Calculated properties

The (11-20) surface of Pb3Sn2STe4 [R3m] (6.7 Å film) was studied in vdW-DF2 (remark: doubtful: it includes the strain energy of another functional's geometry), where its specific surface energy equals 0.39 J/m2.
Within DFT-HSE06, the (010) surface of AgCdAlTe3 [Cm] (4.4 Å film) is found to have a specific surface energy of 0.20 J/m2.
A (11-20) slab of Zn<sub>2</sub>Au<sub>4</sub>YMg [R-3m, no. 166] (d<sub>slab</sub> = 6.7 Å) was studied in DFT-HSE06 (remark: doubtful: it includes the strain energy of another functional's geometry), where its specific surface energy equals 0.99 J/m2.
A (101) slab of B11 AgTi [P4/nmm, no. 129] (d<sub>slab</sub> = 13.5 Å) was studied in rMS-RPBEl (remark: doubtful: it includes the strain energy of another functional's geometry), where its specific surface energy equals 1.71 J/m2.
Within CHGNet 0.3.0 (machine-learned potential), a (001) slab of VGe<sub>2</sub>O<sub>6</sub> [C2/c, no. 15] (d<sub>slab</sub> = 5.2 Å) is found to have a specific surface energy of 0.68 J/m2.
Within DFT-r2SCAN, the (110) surface of Ta3NbC [C2/m] (6.3 Å film) is found to have a specific surface energy of 3.28 J/m2.
The (101) surface of Zr5Ti4Ir4 [I4/m] (4.0 Å film) was studied in DFT-HSE06 (remark: doubtful: it includes the strain energy of another functional's geometry), where its specific surface energy equals 2.04 J/m2.
A (010) slab of BaHOBr [Pnma, no. 62] (d<sub>slab</sub> = 10.8 Å) was studied in DFT (LDA) (remark: doubtful: it includes the strain energy of another functional's geometry), where its specific surface energy equals 0.42 J/m2.
A (001) slab of RhV [P2/m, no. 10] (d<sub>slab</sub> = 13.0 Å) was studied in DFT-PBEsol, where its specific surface energy equals 2.65 J/m2.
Within DFT-PBEsol, the (100) surface of YFeB [P4/nmm] (5.3 Å film) is found to have a specific surface energy of 2.13 J/m2.
The (110) surface of La5AgZn4 [P4/mmm] (5.3 Å film) was studied in DFT-HSE06 (remark: doubtful: it includes the strain energy of another functional's geometry), where its specific surface energy equals 0.87 J/m2.
Within DFT-r2SCAN, the (11-20) surface of LaFeO3 [R-3c] (8.2 Å film) (remark: doubtful: it includes the strain energy of another functional's geometry) is found to have a specific surface energy of 0.89 J/m2.
Within DFT-PBEsol, the (110) surface of Rh3NiGa2 [P4/mmm] (8.4 Å film) is found to have a specific surface energy of 1.81 J/m2.
A (100) slab of Al<sub>4</sub>CuCo<sub>2</sub>Ru [I4/mmm, no. 139] (d<sub>slab</sub> = 5.9 Å) was studied in HSE03 (remark: doubtful: it includes the strain energy of another functional's geometry), where its specific surface energy equals 1.75 J/m2.
A (100) slab of HgAg<sub>2</sub>GeSe<sub>4</sub> [I-42m, no. 121] (d<sub>slab</sub> = 11.8 Å) was studied in vdW-DF-C09 (remark: doubtful: it includes the strain energy of another functional's geometry), where its specific surface energy equals 0.61 J/m2.
Within DFT-HSE06, a (001) slab of Mo<sub>5</sub>WTa<sub>6</sub> [Immm, no. 71] (d<sub>slab</sub> = 13.5 Å) (remark: doubtful: it includes the strain energy of another functional's geometry) is found to have a specific surface energy of 2.99 J/m2.
Within DFT-r2SCAN, the (10-10) surface of ZrPtSi [P-62m] (20.8 Å film) is found to have a specific surface energy of 2.14 J/m2.
Within PET-MAD-S 1.6 (machine-learned potential), a (100) slab of CuAgMg [P4/nmm, no. 129] (d<sub>slab</sub> = 7.6 Å) is found to have a specific surface energy of 1.25 J/m2.
Within r²SCAN+SOC, a (100) slab of MoV<sub>2</sub>Nb<sub>8</sub> [C2/m, no. 12] (d<sub>slab</sub> = 15.1 Å) (remark: doubtful: it includes the strain energy of another functional's geometry) is found to have a specific surface energy of 2.68 J/m2.
Within SCAN+rVV10, a (100) slab of Cu<sub>2</sub>Y<sub>2</sub>Mg [P4/mbm, no. 127] (d<sub>slab</sub> = 11.4 Å) (remark: doubtful: it includes the strain energy of another functional's geometry) is found to have a specific surface energy of 1.45 J/m2.
The (11-20) surface of In4PAsSb2 [P3m1] (6.6 Å film) was studied in DFT-PBEsol, where its specific surface energy equals 0.43 J/m2.
Within MACE-MPA-0 (machine-learned potential), a (100) slab of CoLaBN [P4/nmm, no. 129] (d<sub>slab</sub> = 16.6 Å) is found to have a specific surface energy of 1.72 J/m2.
A (010) slab of In<sub>2</sub>BPAs<sub>2</sub> [Imm2, no. 44] (d<sub>slab</sub> = 7.8 Å) was studied in DFT-PBEsol, where its specific surface energy equals 0.53 J/m2.
A (10-10) slab of IrLa [P6<sub>3</sub>/mmc, no. 194] (d<sub>slab</sub> = 7.7 Å) was studied in DFT-PBEsol, where its specific surface energy equals 1.00 J/m2.